InAl2NP2 in Imm2, (001) in-plane biaxial strain of +3%, no out-of-plane cell relaxation / PBEsol / calculated minimum direct band gap 0.675 eV
Lu2BiAsO8 in C2 / HSE06 / calculated minimum direct band gap 3.105 eV
HfZrSnS6 in Cm, +1% biaxial strain in the (001) plane / CAM-B3LYP / calculated minimum direct band gap 4.928 eV
CdV2O6 in Amm2, on the lattice of ZnV2O6 / PBEsol / calculated minimum direct band gap 1.590 eV
Na2AsF5 in I4mm / LDA / calculated minimum direct band gap 5.353 eV
Mg2In2O5 in R3m, uniaxial strain ∥ [0001]: +3%, transverse dimensions constant / DD-r²SCANH / calculated minimum direct band gap 4.275 eV
Cu2ZnBr4 in P-42m, pressurized to 3 GPa / HISS / calculated minimum direct band gap 3.516 eV
MgCdSSe in R3m, under biaxial strain of -0.75% in the (0001) plane / DD-RSH-CAM / calculated minimum direct band gap 2.801 eV
Lu3ScSe3O4 in Amm2, on the lattice of Lu3ScS3O4 / r2SCAN (remark: doubtful: the k-mesh, or the interpolation on it, may be too coarse) / calculated minimum direct band gap 1.164 eV
BCl in P42/nmc, at 1.5 GPa / LDA / calculated minimum direct band gap 2.553 eV
RaBi2O6 in P-31m / HSE06 / calculated minimum direct band gap 2.692 eV
PbHg2TeSSe in P21 / optB86b-vdW / calculated minimum direct band gap 1.196 eV
Au2ZnSiTe4 in I-4 / B3PW91 / calculated minimum direct band gap 0.860 eV
In3Al3Sb2As4 in P3m1, -1% biaxial strain in the (11-20) plane / DSH / calculated minimum direct band gap 1.022 eV
zinc-blende BeS in F-43m, -1% biaxial strain in the (111) plane / GW (G₀W₀@r²SCAN) / calculated minimum direct band gap 7.419 eV
Sc2InAlN4 in R3m / HSE06 / calculated minimum direct band gap 2.779 eV